DFT results

We ran HSE06 on Cd replacing Si in O$_{0.6667}$Si$_{0.3333}$ glass (remark: this method missed its lab check; a learned potential made the glass; HSE06 spreads holes too much in silica) and found that its standard deviation over sites of the vertical level above valence band (charge -1 to 0) is 0.17 eV, its standard deviation over sites of the vertical level above valence band (charge -1 to -2) is 0.85 eV and its standard deviation over sites of the vertical level above valence band (charge -2 to -1) is 0.25 eV.